formula	symmetry	case	theory	remark	result	experiment
hexagonal LaRh(0001) slab	P6$_{3}$/mmc, #194	-	r²SCAN	-	work function Φ 2.92 eV	-
tetragonal Ag$_{22}$Cu$_{8}$TiTa$_{8}$MoTe$_{40}$	P$\bar{4}$, #81	-	r²SCAN	-	volume 31.2 Å3/atom	-
AgAu3Bi2	R-3m	-	r²SCAN+rVV10	-	density 14.58 g cm⁻³; formation energy with respect to competing phases 51 meV per atom; cohesion energy 3.27 eV atom⁻¹; DOS at the Fermi level 0.23 per eV per atom	-
triclinic AgAsSe$_{2}$	P$\bar{1}$, #2	-	r²SCAN+rVV10	-	density 5.73 g cm⁻³; formation energy with respect to competing phases 32 meV per atom; cohesion energy 3.02 eV atom⁻¹	-
kappa-Ga2O3	Pna21	(011) surface	r²SCAN	may be polar	surface formation energy 1.14 J/m^2	-
Sc2CoSi2	C2/m	-	r²SCAN	-	volume 16.0 Å3/atom	-
hexagonal PF$_{5}$ (phosphorus pentafluoride)	P6$_{3}$/mmc, #194	-	r²SCAN+rVV10	-	volume 12.5 Å3/atom	-
hexagonal Hf$_{5}$Ga$_{3}$	P6$_{3}$/mcm, #193	-	r²SCAN	the magnetic order is undecided	largest local moment 0.15 μB; saturation magnetisation μ_0M_s 0.05 T; magnitude of the spin polarisation P at the Fermi energy 0.00 %; energy by which FM order is favored over the best competing order 2 meV per magnetic atom	-
N-wollastonite (YSiO2N)	C2/c	-	r²SCAN	-	G-modulus 70 GPa; Young's modulus 178 GPa	-
tetragonal MgAl$_{3}$SnN$_{5}$	I$\bar{4}$, #82	-	r²SCAN	-	Fröhlich polaron coupling constant α$_{e}$ of conduction-band electrons 0.59; electron Fröhlich polaron binding energy E$_{pol}$ 56.7 meV; m$_{p}$* (large electron polaron) 0.306 m₀; electronic dielectric constant used for the polaron calculation 4.84; static dielectric constant used in the polaron calculation 8.8; mode-averaged longitudinal polar-optical phonon energy 95 meV	-
tetragonal Mn$_{2}$Pd$_{9}$I	P$\bar{4}$m2, #115	-	r²SCAN	-	G-modulus 33 GPa; Young's modulus 84 GPa	-
TbRu2P	Pnma	-	r²SCAN	-	bulk modulus K 181 GPa	-
bixbyite indium oxide	-	-	HSE06	-	theoretical minimum direct band gap 2.63 eV; theoretical band gap in the presence of spin-orbit coupling 2.62 eV; density 7.07 g cm⁻³; formation energy with respect to competing phases -533 meV per atom	band gap = 2.8 eV (cubic, direct), optical gap = 3.75 eV (direct, undoped), density = 7.179 g/cm³ (D5_3)
Sr4La5In5Ta2O24	P-1	(1-10) surface	r²SCAN	-	surface formation energy 1.18 J/m^2	-
cubic K$_{6}$MgSi$_{8}$	Pa$\bar{3}$, #205	-	derived from HSE06, and from the study of doping limits (r²SCAN, against HSE06's band edges)	-	separation of the n-type and p-type Fermi-level pinning energies 0.69 eV	-
cubic Sn(TeO$_{3}$)$_{2}$	Pa$\bar{3}$, #205	-	evGW0 from r²SCAN	-	minimum direct band gap (evGW0) 6.47 eV	-
cubic La$_{3}$Lu$_{2}$Al$_{3}$O$_{12}$(100) slab	Ia$\bar{3}$d, #230	-	r²SCAN	may be polar	surface formation energy 2.12 J/m^2	-
tetragonal Cs$_{4}$TeO$_{5}$	I4, #79	-	r²SCAN+rVV10	-	volume 22.9 Å3/atom	-
ZnAl2SiN4	Pmn21	-	r²SCAN+rVV10	-	theoretical bandgap 4.31 eV	-
cubic YZr$_{3}$ON$_{3}$	Pm$\bar{3}$m, #221	-	r²SCAN	-	enthalpy of formation -2.05 eV atom⁻¹	-
orthorhombic HfGe	Cmcm, #63	-	r²SCAN+rVV10	-	density 11.63 g cm⁻³; cohesion energy 6.08 eV atom⁻¹; DOS at the Fermi level 0.287 per eV per atom	-
phenakite-type lithium molybdate	-	-	HSE06	-	theoretical minimum direct band gap 6.18 eV; theoretical band gap in the presence of spin-orbit coupling 6.12 eV; density 3.04 g cm⁻³; formation energy with respect to competing phases -78 meV per atom	density = 3.03 g/cm³ (single crystal)
y-yttrium disilicate	-	-	r²SCAN+rVV10	-	bulk modulus K 118 GPa	Y2Si2O7 (γ, P21/c): bulk modulus = 112 GPa (ceramic)
orthorhombic Pb$_{4}$La$_{4}$Th$_{5}$O$_{20}$	Cmcm, #63	-	r²SCAN	-	formation energy with respect to competing phases 84 meV per atom	-
HgSc2HfS6	No. 12	-	HSEsol	-	theoretical minimum direct band gap 2.18 eV; theoretical band gap in the presence of spin-orbit coupling 2.16 eV; density 4.48 g cm⁻³; formation energy with respect to competing phases 36 meV per atom	-
Ba3Y2H12	P4/mbm	-	r²SCAN	-	G-modulus 20 GPa; Young's modulus 50 GPa	-
triclinic PtIn$_{14}$Ge$_{6}$S$_{28}$	P$\bar{1}$, #2	-	r²SCANh	-	theoretical minimum direct band gap 1.90 eV; density 4.59 g cm⁻³; formation energy with respect to competing phases 122 meV per atom	-
LiCuO2	C2/m	(100) surface	r²SCAN+U+rVV10	-	surface formation energy 0.48 J/m^2	-
CsSi2P3	P-4m2	-	r²SCAN+rVV10	-	enthalpy of formation -0.41 eV atom⁻¹	-
tetragonal HgCd$_{3}$Te$_{4}$	I$\bar{4}$2m, #121	-	r²SCAN+rVV10	-	volume 34.6 Å3/atom	-
NbO2Br	Pnma	-	r²SCAN+D4	-	density 4.33 g cm⁻³; formation energy with respect to competing phases 21 meV per atom	-
tetragonal NaHf$_{8}$Cu$_{4}$Si$_{8}$P$_{4}$Te$_{2}$Se$_{2}$Cl	I4/mmm, #139	-	r²SCAN+rVV10	-	net magnetization 0.00 μB per atom	-